DFT results

We ran DFT (PBEsol) on the (100) surface of BaNi3P2 (space group C2/m) (6.6 Å film) and found that its surface energy is 0.99 J/m2. When a Ca(Au)⁰ center in CaAuZn2Ge (space group #107) (25 atoms/cell) is calculated with vdW-DF3-opt1, the density of states within about 0.4 eV of the Fermi level is 0.337 states/eV per atom. When a neutral Pt-on-Ni antisite (site 2 of 2) in CoPtNi6 (space group P-6m2) (24-atom cell, from the pure elements) is calculated with r2SCAN meta-GGA, the formation energy is -0.02 eV. When a Nb(Ga) center in L12 Fe3Ga (1 out of 8) is calculated with DFT (PBEsol), the substitution energy is 0.97 eV.